{"compound": "CsAlC2S5O", "space_group": "No. 1", "method": "SevenNet-0 (machine-learned potential)", "shear modulus (Hill average) [GPa]": 9.47, "Young's modulus (Hill average) [GPa]": 24.90, "highest zone-centre vibration of the computed cell [cm⁻¹]": 1283, "energy of mixing from CsAlC2O6 and CsAlC2S6 in the R-3 structure [meV/atom]": 22.08, "Poisson's ratio (Hill average)": 0.314, "longitudinal speed of sound in a polycrystal [km/s]": 3.656}
{"compound": "Mg4PdGa", "space_group": "I422", "method": "r2SCAN", "lowest optical phonon at the zone centre (negative if imaginary) [cm⁻¹]": 117.5}
{"compound": "Fe2AlV", "space_group": "No. 65", "method": "HSE06", "volume [Å³ per atom]": 11.3}
{"compound": "Pb3HgSe4", "space_group": "No. 123", "method": "MS-B86bl", "volume [Å³ per atom]": 28.2}
{"compound": "Ti2Ru2CN", "space_group": "No. 44", "method": "optB88-vdW", "density of states within about 0.2 eV of the Fermi level [states/eV per atom]": 0.611}
{"compound": "Sb4AlP4As", "space_group": "I-4m2", "system": "on the lattice of In4AlP4As", "method": "r2SCAN", "lowest optical phonon at the zone centre (negative if imaginary) [cm⁻¹]": -103.6}
{"compound": "Zr3PtSe8", "space_group": "No. 164", "system": "at a pressure of 1.5 GPa", "method": "r2SCAN+rVV10", "remark": "doubtful: the gap is so narrow that the bands may be crossed or inverted", "calculated band gap [eV]": 0.02}
{"compound": "Nb5In", "space_group": "No. 123", "system": "+1.2% isotropic strain within the (001) plane", "method": "r2SCAN+D3(BJ)-ATM", "density of states within about 0.2 eV of the Fermi level [states/eV per atom]": 0.731, "energy relative to the unstrained cell [meV/atom]": 4.284, "mean in-plane stress, positive in tension [GPa]": 3.174}
{"compound": "MgY2GeO6", "space_group": "No. 148", "method": "ωB97X", "calculated smallest direct gap [eV]": 11.94}
{"compound": "Ca2PtAu3", "space_group": "R-3m", "system": "on the lattice of Ca2PtNi3", "method": "r2SCAN", "density of states within about 0.2 eV of the Fermi level [states/eV per atom]": 0.429, "Drude plasma energy (mean over directions) [eV]": 4.877, "Drude plasma energy (in the basal plane) [eV]": 5.119, "Drude plasma energy (along c) [eV]": 4.352, "resistivity times mean free path, ρλ (mean over directions) [10⁻¹⁶ Ω m²]": 12.32, "resistivity times mean free path, ρλ (in the basal plane) [10⁻¹⁶ Ω m²]": 11.32}
{"compound": "Al3P2As", "space_group": "No. 119", "system": "+1.5% isotropic strain within the (001) plane", "method": "r2SCAN", "remark": "without LO-TO splitting", "highest zone-center phonon [cm⁻¹]": 438}
{"compound": "MgSnTe2", "space_group": "R-3m", "system": "at 1 GPa", "method": "r2SCAN", "density of states within about 0.2 eV of the Fermi level [states/eV per atom]": 0.018}
{"compound": "K2SeSO8", "space_group": "P1", "method": "LDA", "calculated band gap [eV]": 3.53}
{"compound": "AlP2", "space_group": "No. 191", "method": "r2SCAN+D3(BJ)", "density of states within about 0.2 eV of the Fermi level [states/eV per atom]": 0.391, "mean Fermi velocity [10⁵ m/s]": 12.35}
{"compound": "MnFeZn4", "space_group": "No. 123", "method": "r2SCAN", "magnetic moment [μB per atom]": 1.08}
{"compound": "Sn3PtS6Se2", "space_group": "No. 156", "method": "optB86b-vdW", "calculated band gap [eV]": 0.25}
{"compound": "C5P4", "space_group": "No. 161", "method": "r2SCAN+D3(BJ)", "calculated band gap [eV]": 2.83}
{"compound": "NaAlPo2", "space_group": "I4/mcm", "method": "r2SCAN+D3(BJ)-ATM", "formation energy [eV per atom]": -0.59}
{"compound": "Ca3MgF8", "space_group": "No. 71", "method": "TM", "volume [Å³ per atom]": 14.5}
{"compound": "ordered MgSe0.5Te0.5", "space_group": "No. 166", "method": "PBEsol", "volume [Å³ per atom]": 22.9}
{"compound": "stannite Ag2CdSnSe4", "method": "HSE06", "volume [Å³ per atom]": 28.3}
{"compound": "Ga2Al3As3Sb2", "space_group": "Imm2", "system": "+3% biaxial strain in the (001) plane", "method": "MACE-MPA-0+D3(BJ) (machine-learned potential)", "lowest optical phonon at the zone centre (negative if imaginary) [cm⁻¹]": 54.06}
{"compound": "HfO2 (hafnium dioxide)", "space_group": "No. 31", "observed": "HfO2 (phase not stated): density = 10.108 g/cm³ (X-ray diffraction)", "method": "r2SCAN", "lattice constant a [Å]": 3.423, "lattice constant b [Å]": 5.161, "lattice constant c [Å]": 3.785, "density [g/cm³]": 10.46, "mean distance to the nearest neighbour [Å]": 2.073}
{"compound": "GaAlPSb", "space_group": "No. 24", "method": "PBEsol", "hole mass (harmonic mean over directions) [m_e]": 0.164, "shear modulus (Hill average) [GPa]": 37.32, "Young's modulus (Hill average) [GPa]": 94.21, "Poisson's ratio (Hill average)": 0.262, "Vickers hardness (empirical estimate) [GPa]": 5.635}
{"compound": "Li2NbSbO6", "space_group": "No. 148", "method": "optPBE-vdW", "formation energy [eV per atom]": -2.32}
{"compound": "Sc3Te2Se", "space_group": "No. 164", "method": "PET-OMat-S (machine-learned potential)", "lowest optical phonon at the zone centre (negative if imaginary) [cm⁻¹]": 89.52}
{"compound": "TaRh5", "space_group": "No. 189", "method": "PBEsol", "formation energy [eV per atom]": -0.36}
{"compound": "Sr4SbBiO", "space_group": "I4mm", "system": "on the lattice of Ba4SbBiO", "method": "HSE06", "remark": "without LO-TO splitting", "highest zone-center phonon [cm⁻¹]": 302}
{"compound": "YHfAg4", "space_group": "No. 65", "method": "PET-OMat-S (machine-learned potential)", "bulk modulus [GPa]": 90}
{"compound": "CaPb3Te2Br4", "space_group": "Pm", "method": "rVV10", "shear modulus (Hill average) [GPa]": 11.22, "Young's modulus (Hill average) [GPa]": 28.99, "highest zone-centre vibration of the computed cell [cm⁻¹]": 185.1, "energy of mixing from Pb2TeBr2 and Ca2TeBr2 in the R-3m structure [meV/atom]": -0.188, "Poisson's ratio (Hill average)": 0.291}
{"compound": "CuSiO3 (copper(II) metasilicate)", "space_group": "No. 51", "method": "RS-DDH", "remark": "not the ground state", "magnetic moment [μB per atom]": 0.20}
{"compound": "LiTiRhPb", "space_group": "No. 216", "method": "r2SCAN+rVV10", "volume [Å³ per atom]": 15.9}